| Formula | Space group | Functional | Result |
|---|---|---|---|
| orthorhombic BaMnO2I | No. 63 | r²SCAN+U+rVV10 | a-axis hole mass m_h,a 0.80 mₑ; m_h* along c 0.97 mₑ; hole effective mass along b 5.1 mₑ |
| Ba2CaGa2As4 | C2/m | r²SCAN+rVV10 | hole effective mass m_h* at 4° from [001] 0.31 mₑ; hole effective mass along b 1.3 mₑ; m_h at 4° to the (100) plane normal 2.5 mₑ |
| Rb2TiHF7 | P21/m | DFT (r2SCAN) | hole effective mass along b 12 mₑ |
| monohydrocalcite (CaCO3·H2O) | - | r²SCAN+rVV10 | m_h (∥ ab) 39 mₑ |
| libethenite-type cobalt hydroxide phosphate | - | r²SCAN+U | m_h* along c 1.9 mₑ; hole effective mass along b 3.2 mₑ |
| tetragonal cesium potassium titanium oxide Cs2K2TiO4 | No. 121 | r²SCAN+rVV10 | m_h (∥ ab) 7.7 mₑ; m_h* along c 6.4 mₑ |
| tetragonal calcium vanadium oxide CaV4O9 | No. 85 | r²SCAN+U | m_h (∥ ab) 11 mₑ |
| DyBiBr6 | C2 | r²SCAN+rVV10 | m_h at 4° to the (100) plane normal 1.3 mₑ; hole effective mass m_h* at 4° from [001] 2.4 mₑ; hole effective mass along b 2.9 mₑ |
| trigonal potassium lithium telluride K2Li12Te7 | No. 147 | DFT (r2SCAN) | m_h (∥ ab) 25 mₑ; m_h* along c 0.33 mₑ |
| trigonal La2GeBr2 | No. 164 | r²SCAN+rVV10 | m_h (∥ ab) 1.2 mₑ; m_h* along c 30 mₑ |
| FrSc5S8 | C2/m | DFT (r2SCAN) | hole mass 4° off the a-axis 0.41 mₑ; hole effective mass along b 0.80 mₑ; hole effective mass at 4 degrees from the direction perpendicular to the ab plane 6.7 mₑ |
| monoclinic zirconium vanadium oxide ZrVO4 | No. 14 | r²SCAN+U | m_h* along c 6.1 mₑ; hole effective mass along b 8.4 mₑ |
| monazite samarium orthophosphate | - | DFT (r2SCAN) | hole effective mass along b 2.3 mₑ; hole effective mass m_h* at 11° from [001] 7.6 mₑ; m_h at 11° to the (100) plane normal 9.8 mₑ |
| monoclinic strontium bismuth manganese oxide Sr3BiMnO6 | No. 14 | r²SCAN+U | m_h at 13° to the (100) plane normal 4.1 mₑ; hole effective mass m_h* at 13° from [001] 4.7 mₑ; hole effective mass along b 5.7 mₑ |
| Sc2WO6 | P42/mnm | DFT (r2SCAN) | m_h (∥ ab) 2.0 mₑ; m_h* along c 2.4 mₑ |
| monoclinic SnW(PO4)2 | No. 12 | r²SCAN+U | hole mass 2° off the a-axis 4.9 mₑ; hole effective mass along b 6.5 mₑ; hole effective mass at 2 degrees from the direction perpendicular to the ab plane 11 mₑ |